KAuH3 [I4/mmm, No. 139] | PET-OMat-S (machine-learned potential) | bulk modulus 14 GPa
SnGe5Se12 [C2] | HSE | computed band gap 2.6 eV
SrCuSn [P63/mmc, No. 194] | HSEsol | volume 27 Å³/atom
Al7PAs2Sb4 [R3m, No. 160], at 4 GPa | r2SCAN+D4 | hole mass (harmonic mean over directions) 0.303 m_e